Simulation summary

When the (100) facet of Y-Au-Bi compound Y2Au2Bi in P4/mbm (d_slab = 3.9 Å) is calculated with HSE06 (remark: doubtful: it includes the strain energy of another functional's geometry), the surface energy γ is 0.87 J/m2.
When Pt2Ti2Se3STe4 in P1 is calculated with rev-vdW-DF2 (remark: doubtful: it relaxed to a cell whose proportions differ from the given one's by over 8%), the V/N is 23.3 Å^3/atom.
We ran r2SCAN on platinum palladium phosphide (PtPd3P) in C2/m and found that its V/N is 15.2 Å^3/atom.
When GaInS2Se (010) in Cm (d_slab = 7.6 Å) is calculated with LDA, the calculated minimum direct band gap is 1.764 eV.
When hafnium nickel germanide (Hf3NiGe2) in Pnma is calculated with MACE-MPA-0 (machine-learned potential) (remark: without LO-TO splitting), the highest optical phonon frequency at Γ is 265 cm^-1.
We ran r2SCAN+D3(BJ)+SOC on CdHg4S2Se3 in Imm2 (remark: doubtful: it includes the strain energy of another functional's geometry) and found that its formation energy per atom is -0.36 eV/atom.
When the (010) surface of ScAlO3 in P21/m (6.5 Å film) is calculated with HSE06, the surface energy γ is 1.54 J/m2.
We ran PBEsol on hafnium iron nitride (Hf2FeN2) in I4/mmm and found that its D(E) averaged from about 0.4 eV below to about 0.4 eV above E_F is 0.517 states/eV per atom, its spin polarization P close to the Fermi level is -18.65 % and its maximum site-projected spin moment is 0.252 Bohr magnetons.